Simulation summary

Crystal  Space group  System  Functional  Near-Fermi-level density of states (DOS, window half-width ≈ 0.2 eV) [states/eV per atom]
Pb2SnNbO6  P4/mmm  at 15 GPa  DFT (r2SCAN)  0.401